Relaxed structures from a DFT study of the etch step (*Ge)2(*GeH)Ge(OH) + HF(g) → (*Ge)(*GeH)GeF(OH) + *GeH (HF breaking the Ge-Ge back bond) on Ge(100)-(2×1), with one H on each dimer atom

They can include metastable forms, forms that only their symmetry keeps from distorting, and reference structures, such as a clean host or a free molecule. Many lattices were held, and may come from another functional. Learned potentials proposed many of the starting structures, and made any amorphous part.

A slab (1 F, 56 Ge, 25 H and 1 O atoms), relaxed in r2SCAN+rVV10 with the first 32 atoms held:
83
Lattice="11.3135 0 0 0 11.3135 0 0 0 25" pbc="T T F"
H 3.677 0.849 6.007
H 9.331 0.846 6
H 4.808 1.98 6.007
H 10.467 1.982 6
H 0.846 3.674 6
H 6.505 3.677 6.007
H 1.982 4.811 6
H 7.637 4.808 6.007
H 3.674 6.503 6
H 9.334 6.505 6.007
H 4.811 7.639 6
H 10.465 7.637 6.007
H 0.849 9.334 6.007
H 6.503 9.331 6
H 1.98 10.465 6.007
H 7.639 10.467 6
Ge 2.828 0 6.937
Ge 8.485 0 6.937
Ge 0 2.828 6.937
Ge 5.657 2.828 6.937
Ge 2.828 5.657 6.937
Ge 8.485 5.657 6.937
Ge 0 8.485 6.937
Ge 5.657 8.485 6.937
Ge 1.414 1.414 8.352
Ge 7.071 1.414 8.352
Ge 4.243 4.243 8.352
Ge 9.899 4.243 8.352
Ge 1.414 7.071 8.352
Ge 7.071 7.071 8.352
Ge 4.243 9.899 8.352
Ge 9.899 9.899 8.352
Ge 11.294 0.02 9.764
Ge 8.511 2.803 9.762
Ge 2.803 2.854 9.762
Ge 0.017 5.637 9.762
Ge 5.636 5.678 9.763
Ge 2.853 8.462 9.763
Ge 8.462 8.508 9.765
Ge 5.679 11.292 9.762
Ge 4.241 1.415 11.09
Ge 7.078 4.244 11.091
Ge 9.895 7.07 11.101
Ge 1.414 9.895 11.095
Ge 9.9 1.411 11.264
Ge 1.409 4.245 11.259
Ge 4.246 7.072 11.264
Ge 7.07 9.901 11.263
Ge 2.827 0.001 12.46
Ge 5.668 2.822 12.452
Ge 8.478 5.658 12.474
Ge 0.004 8.478 12.467
Ge 11.308 2.834 12.726
Ge 2.82 5.661 12.719
Ge 5.659 8.488 12.731
Ge 8.487 11.308 12.729
Ge 1.478 1.326 14.017
Ge 6.998 1.497 14.026
Ge 4.323 4.164 13.989
Ge 9.819 4.325 14.031
Ge 7.15 7.001 14.039
Ge 1.334 7.147 14.035
Ge 9.979 9.81 14.023
Ge 4.156 9.98 14.023
Ge 3.367 2.289 15.24
Ge 5.137 0.523 15.288
Ge 7.973 3.345 15.301
Ge 6.192 5.104 15.278
Ge 10.786 6.184 15.3
Ge 9.019 7.953 15.297
Ge 2.301 9.01 15.295
Ge 0.527 10.775 15.289
H 5.494 0.169 16.749
H 2.981 2.715 16.699
H 11.16 5.804 16.749
H 8.643 8.347 16.743
H 2.691 8.637 16.743
H 0.142 11.162 16.736
H 8.337 2.966 16.754
H 2.901 4.488 16.805
F 2.877 5.424 16.818
O 5.795 5.449 16.994
H 4.878 5.748 17.076

A slab (1 F, 56 Ge, 25 H and 1 O atoms), relaxed in r2SCAN+rVV10 with the first 32 atoms held:
83
Lattice="11.3135 0 0 0 11.3135 0 0 0 25" pbc="T T F"
H 3.677 0.849 6.007
H 9.331 0.846 6
H 4.808 1.98 6.007
H 10.467 1.982 6
H 0.846 3.674 6
H 6.505 3.677 6.007
H 1.982 4.811 6
H 7.637 4.808 6.007
H 3.674 6.503 6
H 9.334 6.505 6.007
H 4.811 7.639 6
H 10.465 7.637 6.007
H 0.849 9.334 6.007
H 6.503 9.331 6
H 1.98 10.465 6.007
H 7.639 10.467 6
Ge 2.828 0 6.937
Ge 8.485 0 6.937
Ge 0 2.828 6.937
Ge 5.657 2.828 6.937
Ge 2.828 5.657 6.937
Ge 8.485 5.657 6.937
Ge 0 8.485 6.937
Ge 5.657 8.485 6.937
Ge 1.414 1.414 8.352
Ge 7.071 1.414 8.352
Ge 4.243 4.243 8.352
Ge 9.899 4.243 8.352
Ge 1.414 7.071 8.352
Ge 7.071 7.071 8.352
Ge 4.243 9.899 8.352
Ge 9.899 9.899 8.352
Ge 11.294 0.024 9.761
Ge 2.811 2.848 9.757
Ge 8.511 2.812 9.766
Ge 11.302 5.649 9.752
Ge 5.641 5.681 9.763
Ge 2.862 8.463 9.761
Ge 8.461 8.5 9.773
Ge 5.681 11.281 9.772
Ge 4.261 1.424 11.098
Ge 7.091 4.266 11.104
Ge 9.878 7.066 11.129
Ge 1.43 9.907 11.082
Ge 1.377 4.241 11.199
Ge 9.897 1.416 11.261
Ge 4.247 7.066 11.266
Ge 7.065 9.87 11.285
Ge 0.01 8.502 12.441
Ge 2.847 0.003 12.458
Ge 5.676 2.858 12.458
Ge 8.476 5.648 12.545
Ge 2.752 5.661 12.636
Ge 8.479 0.001 12.716
Ge 0.026 2.827 12.704
Ge 5.654 8.45 12.791
Ge 4.184 4.137 13.889
Ge 1.514 1.341 14.013
Ge 6.982 1.501 14.014
Ge 9.896 4.317 14.044
Ge 1.338 7.164 13.994
Ge 10.009 9.853 13.987
Ge 4.165 9.992 14.04
Ge 7.194 7 14.164
H 5.066 5.112 14.685
Ge 5.118 0.56 15.295
Ge 3.349 2.327 15.284
Ge 8.178 3.155 15.345
Ge 10.831 6.213 15.311
Ge 9.109 8.021 15.298
Ge 2.296 9.02 15.276
Ge 0.541 10.801 15.266
Ge 6.984 5.239 15.96
H 5.505 0.203 16.748
H 8.699 2.587 16.684
H 2.968 2.753 16.716
H 11.262 5.847 16.745
H 8.778 8.487 16.733
H 2.657 8.622 16.725
H 0.146 11.179 16.712
F 5.532 5.165 16.959
O 8.166 5.753 17.219
H 7.774 6.356 17.862

A slab (1 F, 56 Ge, 25 H and 1 O atoms), relaxed in r2SCAN+rVV10 with the first 32 atoms held:
83
Lattice="11.3135 0 0 0 11.3135 0 0 0 25" pbc="T T F"
H 3.677 0.849 6.007
H 9.331 0.846 6
H 4.808 1.98 6.007
H 10.467 1.982 6
H 0.846 3.674 6
H 6.505 3.677 6.007
H 1.982 4.811 6
H 7.637 4.808 6.007
H 3.674 6.503 6
H 9.334 6.505 6.007
H 4.811 7.639 6
H 10.465 7.637 6.007
H 0.849 9.334 6.007
H 6.503 9.331 6
H 1.98 10.465 6.007
H 7.639 10.467 6
Ge 2.828 0 6.937
Ge 8.485 0 6.937
Ge 0 2.828 6.937
Ge 5.657 2.828 6.937
Ge 2.828 5.657 6.937
Ge 8.485 5.657 6.937
Ge 0 8.485 6.937
Ge 5.657 8.485 6.937
Ge 1.414 1.414 8.352
Ge 7.071 1.414 8.352
Ge 4.243 4.243 8.352
Ge 9.899 4.243 8.352
Ge 1.414 7.071 8.352
Ge 7.071 7.071 8.352
Ge 4.243 9.899 8.352
Ge 9.899 9.899 8.352
Ge 11.294 0.019 9.764
Ge 8.512 2.8 9.762
Ge 2.804 2.853 9.764
Ge 0.02 5.637 9.758
Ge 5.635 5.678 9.763
Ge 2.852 8.461 9.764
Ge 8.459 8.51 9.763
Ge 5.677 11.296 9.762
Ge 4.238 1.414 11.097
Ge 7.074 4.239 11.088
Ge 9.9 7.074 11.089
Ge 1.418 9.9 11.097
Ge 9.902 1.41 11.266
Ge 1.408 4.246 11.259
Ge 4.246 7.073 11.264
Ge 7.064 9.901 11.261
Ge 5.663 2.826 12.462
Ge 8.491 5.652 12.451
Ge 0 8.486 12.462
Ge 2.837 11.305 12.471
Ge 0.005 2.828 12.727
Ge 2.816 5.666 12.72
Ge 5.65 8.494 12.731
Ge 8.483 11.307 12.726
Ge 1.492 1.326 14.02
Ge 6.986 1.483 14.026
Ge 4.292 4.15 14.007
Ge 9.824 4.323 14.02
Ge 7.169 7.014 13.993
Ge 1.33 7.158 14.029
Ge 9.975 9.813 14.023
Ge 4.158 9.97 14.046
Ge 6.207 5.119 15.192
Ge 5.132 0.516 15.301
Ge 3.36 2.28 15.285
Ge 7.974 3.336 15.286
Ge 10.78 6.187 15.287
Ge 9.012 7.953 15.294
Ge 2.295 9.013 15.307
Ge 0.524 10.779 15.284
F 5.451 8.23 16.478
H 2.982 2.687 16.732
H 11.161 5.798 16.736
H 5.539 7.299 16.724
H 8.616 8.328 16.737
H 0.135 11.172 16.729
H 5.511 0.158 16.754
H 8.316 2.997 16.755
H 2.641 8.637 16.762
O 5.794 5.772 16.872
H 5.127 5.243 17.324

A slab (1 F, 56 Ge, 25 H and 1 O atoms), relaxed in r2SCAN+rVV10 with the first 32 atoms held:
83
Lattice="11.3135 0 0 0 11.3135 0 0 0 25" pbc="T T F"
H 3.677 0.849 6.007
H 9.331 0.846 6
H 4.808 1.98 6.007
H 10.467 1.982 6
H 0.846 3.674 6
H 6.505 3.677 6.007
H 1.982 4.811 6
H 7.637 4.808 6.007
H 3.674 6.503 6
H 9.334 6.505 6.007
H 4.811 7.639 6
H 10.465 7.637 6.007
H 0.849 9.334 6.007
H 6.503 9.331 6
H 1.98 10.465 6.007
H 7.639 10.467 6
Ge 2.828 0 6.937
Ge 8.485 0 6.937
Ge 0 2.828 6.937
Ge 5.657 2.828 6.937
Ge 2.828 5.657 6.937
Ge 8.485 5.657 6.937
Ge 0 8.485 6.937
Ge 5.657 8.485 6.937
Ge 1.414 1.414 8.352
Ge 7.071 1.414 8.352
Ge 4.243 4.243 8.352
Ge 9.899 4.243 8.352
Ge 1.414 7.071 8.352
Ge 7.071 7.071 8.352
Ge 4.243 9.899 8.352
Ge 9.899 9.899 8.352
Ge 11.292 0.023 9.763
Ge 8.509 2.805 9.766
Ge 2.801 2.856 9.762
Ge 0.017 5.636 9.76
Ge 5.636 5.678 9.765
Ge 2.853 8.461 9.763
Ge 8.46 8.509 9.761
Ge 5.676 11.295 9.762
Ge 4.24 1.421 11.092
Ge 7.077 4.246 11.1
Ge 9.897 7.073 11.092
Ge 1.416 9.897 11.091
Ge 9.902 1.415 11.267
Ge 1.407 4.245 11.259
Ge 4.245 7.069 11.265
Ge 7.07 9.901 11.257
Ge 2.83 0.001 12.458
Ge 5.662 2.828 12.464
Ge 8.493 5.657 12.473
Ge 0.001 8.484 12.458
Ge 0.001 2.835 12.732
Ge 2.81 5.666 12.722
Ge 5.659 8.488 12.724
Ge 8.489 11.305 12.72
Ge 1.491 1.327 14.019
Ge 6.998 1.483 14.015
Ge 4.286 4.149 14.011
Ge 9.829 4.329 14.043
Ge 7.171 7.019 14.027
Ge 1.318 7.149 14.031
Ge 9.977 9.807 14.015
Ge 4.159 9.976 14.019
Ge 6.201 5.104 15.198
Ge 5.136 0.52 15.281
Ge 3.358 2.278 15.287
Ge 7.974 3.33 15.283
Ge 10.776 6.195 15.321
Ge 9.021 7.968 15.318
Ge 2.296 9.013 15.282
Ge 0.524 10.778 15.278
H 5.512 0.147 16.735
H 2.988 2.672 16.738
H 8.294 2.973 16.75
H 8.632 8.41 16.74
H 2.678 8.641 16.733
H 0.144 11.161 16.728
H 11.181 5.816 16.76
O 5.847 5.645 16.931
H 5.311 4.997 17.403
H 7.306 5.78 17.501
F 8.26 5.812 17.632

A slab (1 F, 56 Ge, 25 H and 1 O atoms), relaxed in r2SCAN+rVV10 with the first 32 atoms held:
83
Lattice="11.3135 0 0 0 11.3135 0 0 0 25" pbc="T T F"
H 3.677 0.849 6.007
H 9.331 0.846 6
H 4.808 1.98 6.007
H 10.467 1.982 6
H 0.846 3.674 6
H 6.505 3.677 6.007
H 1.982 4.811 6
H 7.637 4.808 6.007
H 3.674 6.503 6
H 9.334 6.505 6.007
H 4.811 7.639 6
H 10.465 7.637 6.007
H 0.849 9.334 6.007
H 6.503 9.331 6
H 1.98 10.465 6.007
H 7.639 10.467 6
Ge 2.828 0 6.937
Ge 8.485 0 6.937
Ge 0 2.828 6.937
Ge 5.657 2.828 6.937
Ge 2.828 5.657 6.937
Ge 8.485 5.657 6.937
Ge 0 8.485 6.937
Ge 5.657 8.485 6.937
Ge 1.414 1.414 8.352
Ge 7.071 1.414 8.352
Ge 4.243 4.243 8.352
Ge 9.899 4.243 8.352
Ge 1.414 7.071 8.352
Ge 7.071 7.071 8.352
Ge 4.243 9.899 8.352
Ge 9.899 9.899 8.352
Ge 11.293 0.02 9.763
Ge 8.512 2.803 9.762
Ge 2.803 2.854 9.763
Ge 0.017 5.638 9.763
Ge 5.635 5.679 9.763
Ge 2.854 8.461 9.763
Ge 8.461 8.509 9.765
Ge 5.679 11.292 9.761
Ge 4.243 1.415 11.09
Ge 7.08 4.245 11.089
Ge 9.895 7.071 11.1
Ge 1.414 9.894 11.093
Ge 9.9 1.411 11.264
Ge 1.409 4.246 11.259
Ge 4.247 7.073 11.264
Ge 7.07 9.901 11.263
Ge 5.671 2.825 12.451
Ge 8.48 5.657 12.473
Ge 0.005 8.478 12.466
Ge 2.83 11.311 12.458
Ge 11.311 2.833 12.724
Ge 2.822 5.66 12.718
Ge 5.663 8.485 12.73
Ge 8.488 11.307 12.73
Ge 1.48 1.322 14.012
Ge 7.001 1.498 14.024
Ge 4.326 4.165 13.99
Ge 9.822 4.322 14.029
Ge 7.154 6.999 14.039
Ge 1.336 7.146 14.033
Ge 9.982 9.809 14.025
Ge 4.159 9.976 14.023
Ge 3.371 2.284 15.232
Ge 5.142 0.52 15.285
Ge 7.975 3.346 15.3
Ge 6.194 5.107 15.28
Ge 10.789 6.182 15.297
Ge 9.023 7.951 15.298
Ge 2.302 9.009 15.295
Ge 0.53 10.775 15.289
H 5.496 0.169 16.749
H 2.979 2.709 16.694
H 11.162 5.8 16.746
H 8.645 8.341 16.744
H 2.685 8.639 16.746
H 0.155 11.173 16.736
H 8.339 2.966 16.752
H 2.91 4.421 16.811
F 2.891 5.357 16.878
O 5.804 5.468 16.993
H 4.867 5.689 17.09

A slab (1 F, 56 Ge, 25 H and 1 O atoms), relaxed in r2SCAN+rVV10 with the first 32 atoms held:
83
Lattice="11.3135 0 0 0 11.3135 0 0 0 25" pbc="T T F"
H 3.677 0.849 6.007
H 9.331 0.846 6
H 4.808 1.98 6.007
H 10.467 1.982 6
H 0.846 3.674 6
H 6.505 3.677 6.007
H 1.982 4.811 6
H 7.637 4.808 6.007
H 3.674 6.503 6
H 9.334 6.505 6.007
H 4.811 7.639 6
H 10.465 7.637 6.007
H 0.849 9.334 6.007
H 6.503 9.331 6
H 1.98 10.465 6.007
H 7.639 10.467 6
Ge 2.828 0 6.937
Ge 8.485 0 6.937
Ge 0 2.828 6.937
Ge 5.657 2.828 6.937
Ge 2.828 5.657 6.937
Ge 8.485 5.657 6.937
Ge 0 8.485 6.937
Ge 5.657 8.485 6.937
Ge 1.414 1.414 8.352
Ge 7.071 1.414 8.352
Ge 4.243 4.243 8.352
Ge 9.899 4.243 8.352
Ge 1.414 7.071 8.352
Ge 7.071 7.071 8.352
Ge 4.243 9.899 8.352
Ge 9.899 9.899 8.352
Ge 5.665 0.012 9.751
Ge 11.288 0.021 9.761
Ge 8.499 2.805 9.767
Ge 2.814 2.853 9.772
Ge 0.035 5.631 9.772
Ge 5.631 5.674 9.765
Ge 2.851 8.449 9.759
Ge 8.466 8.503 9.755
Ge 4.248 1.436 11.128
Ge 7.046 4.224 11.106
Ge 9.892 7.053 11.096
Ge 1.408 9.882 11.077
Ge 7.074 9.938 11.197
Ge 9.895 1.419 11.26
Ge 1.445 4.247 11.287
Ge 4.248 7.067 11.27
Ge 2.814 11.299 12.436
Ge 5.666 2.835 12.546
Ge 8.459 5.638 12.458
Ge 0 8.464 12.455
Ge 5.654 8.564 12.636
Ge 11.312 2.835 12.715
Ge 8.487 11.286 12.704
Ge 2.864 5.658 12.795
Ge 7.174 7.126 13.889
Ge 1.458 1.295 13.977
Ge 6.996 1.415 14.043
Ge 9.814 4.329 14.015
Ge 1.318 7.145 14.042
Ge 9.972 9.793 14.009
Ge 4.149 9.975 13.997
Ge 4.303 4.102 14.167
H 6.186 6.24 14.665
Ge 5.095 0.488 15.313
Ge 3.271 2.201 15.311
Ge 8.146 3.141 15.338
Ge 10.75 6.194 15.3
Ge 8.981 7.962 15.287
Ge 2.293 9.013 15.277
Ge 0.51 10.766 15.263
Ge 6.066 4.341 15.955
H 5.47 0.058 16.746
H 2.799 2.525 16.739
H 8.706 2.61 16.68
H 8.559 8.352 16.717
H 2.687 8.651 16.727
H 0.135 11.169 16.708
H 11.117 5.805 16.75
F 6.333 5.773 16.957
O 5.408 3.257 17.235
H 5.699 3.559 18.104

A slab (1 F, 56 Ge, 25 H and 1 O atoms), relaxed in r2SCAN+rVV10 with the first 32 atoms held:
83
Lattice="11.3135 0 0 0 11.3135 0 0 0 25" pbc="T T F"
H 3.677 0.849 6.007
H 9.331 0.846 6
H 4.808 1.98 6.007
H 10.467 1.982 6
H 0.846 3.674 6
H 6.505 3.677 6.007
H 1.982 4.811 6
H 7.637 4.808 6.007
H 3.674 6.503 6
H 9.334 6.505 6.007
H 4.811 7.639 6
H 10.465 7.637 6.007
H 0.849 9.334 6.007
H 6.503 9.331 6
H 1.98 10.465 6.007
H 7.639 10.467 6
Ge 2.828 0 6.937
Ge 8.485 0 6.937
Ge 0 2.828 6.937
Ge 5.657 2.828 6.937
Ge 2.828 5.657 6.937
Ge 8.485 5.657 6.937
Ge 0 8.485 6.937
Ge 5.657 8.485 6.937
Ge 1.414 1.414 8.352
Ge 7.071 1.414 8.352
Ge 4.243 4.243 8.352
Ge 9.899 4.243 8.352
Ge 1.414 7.071 8.352
Ge 7.071 7.071 8.352
Ge 4.243 9.899 8.352
Ge 9.899 9.899 8.352
Ge 11.292 0.025 9.761
Ge 2.811 2.847 9.755
Ge 8.509 2.813 9.767
Ge 11.302 5.648 9.752
Ge 5.64 5.682 9.765
Ge 2.863 8.462 9.76
Ge 8.461 8.5 9.772
Ge 5.683 11.279 9.771
Ge 4.259 1.42 11.094
Ge 7.089 4.266 11.104
Ge 9.877 7.064 11.128
Ge 1.429 9.904 11.079
Ge 1.376 4.238 11.198
Ge 9.895 1.416 11.261
Ge 4.247 7.066 11.268
Ge 7.066 9.869 11.286
Ge 0.012 8.498 12.44
Ge 2.846 0 12.454
Ge 5.675 2.852 12.452
Ge 8.477 5.646 12.545
Ge 2.751 5.658 12.636
Ge 0.024 2.825 12.705
Ge 8.481 11.31 12.717
Ge 5.657 8.449 12.791
Ge 4.188 4.134 13.885
Ge 1.516 1.339 14.009
Ge 6.981 1.494 14.009
Ge 9.894 4.315 14.044
Ge 1.339 7.161 13.996
Ge 10.014 9.848 13.988
Ge 4.167 9.992 14.037
Ge 7.198 7.001 14.162
H 5.073 5.111 14.671
Ge 5.116 0.559 15.294
Ge 3.35 2.327 15.281
Ge 8.173 3.153 15.34
Ge 10.828 6.212 15.312
Ge 9.106 8.024 15.306
Ge 2.301 9.017 15.276
Ge 0.547 10.799 15.265
Ge 6.976 5.237 15.955
H 5.506 0.193 16.745
H 8.697 2.592 16.682
H 2.967 2.751 16.714
H 11.255 5.839 16.745
H 8.779 8.492 16.738
H 2.666 8.626 16.727
H 0.148 11.177 16.711
F 5.522 5.136 16.953
O 8.129 5.783 17.228
H 7.657 6.184 17.969

A slab (1 F, 56 Ge, 25 H and 1 O atoms), relaxed in r2SCAN+rVV10 with the first 32 atoms held:
83
Lattice="11.3135 0 0 0 11.3135 0 0 0 25" pbc="T T F"
H 3.677 0.849 6.007
H 9.331 0.846 6
H 4.808 1.98 6.007
H 10.467 1.982 6
H 0.846 3.674 6
H 6.505 3.677 6.007
H 1.982 4.811 6
H 7.637 4.808 6.007
H 3.674 6.503 6
H 9.334 6.505 6.007
H 4.811 7.639 6
H 10.465 7.637 6.007
H 0.849 9.334 6.007
H 6.503 9.331 6
H 1.98 10.465 6.007
H 7.639 10.467 6
Ge 2.828 0 6.937
Ge 8.485 0 6.937
Ge 0 2.828 6.937
Ge 5.657 2.828 6.937
Ge 2.828 5.657 6.937
Ge 8.485 5.657 6.937
Ge 0 8.485 6.937
Ge 5.657 8.485 6.937
Ge 1.414 1.414 8.352
Ge 7.071 1.414 8.352
Ge 4.243 4.243 8.352
Ge 9.899 4.243 8.352
Ge 1.414 7.071 8.352
Ge 7.071 7.071 8.352
Ge 4.243 9.899 8.352
Ge 9.899 9.899 8.352
Ge 5.663 0.016 9.752
Ge 11.289 0.021 9.76
Ge 8.5 2.804 9.765
Ge 2.812 2.853 9.774
Ge 0.037 5.629 9.773
Ge 5.63 5.676 9.764
Ge 2.851 8.448 9.76
Ge 8.467 8.501 9.755
Ge 4.252 1.446 11.134
Ge 7.05 4.23 11.1
Ge 9.896 7.053 11.095
Ge 1.406 9.881 11.077
Ge 7.074 9.939 11.191
Ge 9.899 1.418 11.257
Ge 1.447 4.247 11.294
Ge 4.246 7.066 11.272
Ge 2.812 11.302 12.433
Ge 5.667 2.857 12.549
Ge 8.462 5.641 12.454
Ge 0.001 8.464 12.459
Ge 5.662 8.562 12.63
Ge 11.305 2.837 12.721
Ge 8.495 11.279 12.694
Ge 2.872 5.654 12.806
Ge 7.167 7.116 13.884
Ge 1.448 1.287 13.978
Ge 7.006 1.418 14.015
Ge 9.803 4.329 14.024
Ge 1.313 7.137 14.044
Ge 9.968 9.786 14.013
Ge 4.135 9.956 13.985
Ge 4.333 4.125 14.198
H 6.167 6.218 14.619
Ge 5.098 0.481 15.259
Ge 3.273 2.207 15.28
Ge 10.743 6.193 15.308
Ge 8.969 7.956 15.29
Ge 2.286 9.005 15.283
Ge 0.506 10.76 15.27
Ge 8.147 3.115 15.352
Ge 6.072 4.299 16.041
H 5.479 0.099 16.714
H 2.857 2.5 16.736
H 8.739 2.54 16.661
H 8.546 8.351 16.718
H 2.692 8.649 16.73
H 0.132 11.167 16.713
H 11.113 5.806 16.757
F 6.316 5.821 16.874
H 5.475 2.465 17.379
O 5.464 3.425 17.477

A slab (1 F, 56 Ge, 25 H and 1 O atoms), relaxed in r2SCAN+rVV10 with the first 32 atoms held:
83
Lattice="11.3135 0 0 0 11.3135 0 0 0 25" pbc="T T F"
H 3.677 0.848 6.007
H 9.331 0.846 6
H 4.808 1.98 6.007
H 10.467 1.982 6
H 0.846 3.674 6
H 6.505 3.677 6.007
H 1.982 4.811 6
H 7.637 4.808 6.007
H 3.674 6.503 6
H 9.334 6.505 6.007
H 4.811 7.639 6
H 10.465 7.637 6.007
H 0.848 9.334 6.007
H 6.503 9.331 6
H 1.98 10.465 6.007
H 7.639 10.467 6
Ge 2.828 0 6.937
Ge 8.485 0 6.937
Ge 0 2.828 6.937
Ge 5.657 2.828 6.937
Ge 2.828 5.657 6.937
Ge 8.485 5.657 6.937
Ge 0 8.485 6.937
Ge 5.657 8.485 6.937
Ge 1.414 1.414 8.352
Ge 7.071 1.414 8.352
Ge 4.243 4.243 8.352
Ge 9.899 4.243 8.352
Ge 1.414 7.071 8.352
Ge 7.071 7.071 8.352
Ge 4.243 9.899 8.352
Ge 9.899 9.899 8.352
Ge 11.294 0.023 9.762
Ge 2.811 2.848 9.757
Ge 8.51 2.813 9.769
Ge 11.302 5.649 9.755
Ge 5.64 5.682 9.766
Ge 2.863 8.462 9.761
Ge 8.461 8.5 9.773
Ge 5.682 11.281 9.772
Ge 4.259 1.421 11.097
Ge 7.091 4.268 11.107
Ge 9.879 7.067 11.133
Ge 1.43 9.904 11.083
Ge 1.377 4.241 11.203
Ge 9.899 1.416 11.263
Ge 4.246 7.065 11.27
Ge 7.066 9.871 11.286
Ge 0.013 8.499 12.448
Ge 2.847 0 12.458
Ge 5.677 2.854 12.456
Ge 8.479 5.648 12.549
Ge 2.753 5.658 12.646
Ge 8.484 -0.001 12.717
Ge 0.026 2.828 12.711
Ge 5.656 8.448 12.79
Ge 4.191 4.132 13.893
Ge 1.521 1.341 14.015
Ge 6.986 1.499 14.013
Ge 1.338 7.162 14.006
Ge 10.016 9.855 13.993
Ge 4.168 9.99 14.039
Ge 9.895 4.318 14.053
Ge 7.201 7.007 14.164
H 5.078 5.106 14.683
Ge 5.124 0.555 15.295
Ge 3.357 2.323 15.29
Ge 10.827 6.217 15.323
Ge 9.107 8.031 15.311
Ge 2.301 9.021 15.282
Ge 0.548 10.805 15.27
Ge 8.17 3.161 15.35
Ge 6.979 5.25 15.962
H 5.515 0.185 16.744
H 8.692 2.595 16.691
H 2.973 2.747 16.722
H 8.771 8.499 16.742
H 2.663 8.63 16.733
H 0.149 11.182 16.716
H 11.254 5.842 16.757
F 5.532 5.166 16.971
O 8.151 5.778 17.226
H 7.704 6.23 17.952
